DFT results

formula, symmetry, system, method, remark, result
ZnFe(110) slab, "P4/mmm, #123", 10.7 Å thick film, DFT-HSE06, doubtful, spin polarisation in the vicinity of the Fermi level -34.68 %
Co₉WTa₂, "P4/mmm, #123", "neutral Vac_Ta defect, supercell size: 48 atoms", DFT-r2SCAN, -, spin polarisation in the vicinity of the Fermi level -64.53 %; largest single-site spin moment (m_max) 1.352 μB
L21 FeCo₂Si, -, "Pb_Si defect, 1/8 substitution", DFT-r2SCAN, -, spin polarisation in the vicinity of the Fermi level -14.78 %; M_tot per cell 47.95 μB; largest single-site spin moment (m_max) 3.159 μB
RhCo2Ni3Al6, Amm2, "neutral Al-on-Ni antisite (site 2 of 3), 24-atom cell", DFT-HSE06, -, spin polarisation in the vicinity of the Fermi level -3.06 %; M_tot per cell 4.494 μB; largest single-site spin moment (m_max) 1.217 μB
GaAuCr₄C₂, "P6̄m2, #187", "neutral Vac_Cr defect (site 2 of 2), supercell size: 32 atoms", GAM, doubtful, spin polarisation in the vicinity of the Fermi level 24.16 %; M_tot per cell 11.28 μB; largest single-site spin moment (m_max) 1.953 μB
Cu₂AgCl₄, "P4̄2m, #111", "neutral Vac_Cu defect, supercell size: 28 atoms", vdW-DF, doubtful: the smearing may have much effect on the result, spin polarisation in the vicinity of the Fermi level -2.82 %; M_tot per cell 0.440 μB; largest single-site spin moment (m_max) 0.038 μB
CuCo₃Nb₂, "R3̄m, #166", "neutral Co_Nb defect, supercell size: 24 atoms", DFT-r2SCAN, -, spin polarisation in the vicinity of the Fermi level -4.01 %; largest single-site spin moment (m_max) 1.765 μB
Cu₃Ni₄Pd, "P2/c, #13", "Pt_Pd defect, 1/4 substitution", WC, "doubtful: the average over energy may be far from the value at the Fermi level itself, and can even change the other way", spin polarisation in the vicinity of the Fermi level -42.08 %